| compound | system | functional | remark | minimum Si-Si distance from the solute [angstrom] | distance between the silicon solute and its closest copper neighbor [angstrom] | Bader charge of the silicon solute [e] | Voronoi volume of the Si solute [Å^3] |
|---|---|---|---|---|---|---|---|
| Si at the coincidence interface of Cu(111) with Si-terminated 3C-SiC(111) | solute at its lowest-energy site, one per 0.72 nm², with SiC strained -1.4% and -1.4% to fit a 13:9 surface-cell match at 13.9° rotation | r²SCAN | an idealized interface, with no sites tried inside the SiC | 2.39 | 2.46 | -0.12 | 12.1 |